formula & system & method & remark & E$_{form}$ (q = +2, most stable site) [eV] \\
\hline
V_O defect in amorphous InGaZnO$_{4}$ generated with a cooling rate of 270 K/ps & 168-atom sample no. 7, Fermi level at the conduction band minimum, against ½O2 & r²SCAN & a learned potential made the glass; not checked against measurements; corrected for the glass's own relaxation & 1.82 \\